Computed values

Compound & Symmetry & Case & Functional & Result \\
\hline
Cu₃O₁₂W₄Y & #204 & - & rMS-RPBEl & density of states within about 0.4 eV of the Fermi energy 0.452 states/eV per atom \\
C₈HfSi₃W₄ & #156 & - & PBEsol & density of states within about 0.4 eV of the Fermi energy 0.431 states/eV per atom \\
Cu₂₁Ir₂Ni & #10 & - & EV93 & density of states within about 0.4 eV of the Fermi energy 0.520 states/eV per atom \\
Y3ScPt4Ag4 & Cm & +2.4% uniaxial strain along [100] & r2SCAN & density of states within about 0.4 eV of the Fermi energy 0.448 states/eV per atom; ΔE vs. the undeformed cell 2.967 meV/atom; uniaxial stress (tension positive) 1.944 GPa \\